Calculated properties

r2SCAN+rVV10 gives the (110) Bi1 Ga1 Pt2 Zr2 surface [I-42d, tetragonal] (4.5 Å film) a work function of 3.9 eV.
optB88-vdW predicts that Ga2 Ir1 Zr5 [I4/mmm, tetragonal] has a theoretical band gap of 0.0 eV.
HSEsol predicts that a neutral H interstitial in MgZnGa6 [P4/mmm] (32-atom cell) has a density of states within about 0.4 eV of the Fermi level of 0.306 states/eV per atom.
optPBE-vdW predicts that the (100) Au4 Cu3 surface [I4/mmm, tetragonal] (5.8 Å film) (remark: doubtful) has a density of states within about 0.2 eV of the Fermi level of 0.252 states/eV per atom.